Calculated properties

With r2SCAN meta-GGA, we obtain for monoclinic Hf2TiO6 (#15) a density of 8.37 g/cm³ and a cohesive energy of 7.43 eV/atom.